{"compound": "RhRbSe2", "space_group": "R-3m, rhombohedral", "method": "r2SCAN+rVV10", "maximum Brillouin figure of merit n⁷p²/(ρv) [10⁻⁹ m² s/kg]": 978.2, "pressure dependence of the mean index of refraction d⟨n⟩/dP [10⁻³ per GPa]": 0.15, "max. stress optical coefficient (SOC) [per TPa]": 77.5, "highest AO figure of merit for longitudinal acoustic waves [10⁻¹⁵ s³/kg]": 119.48}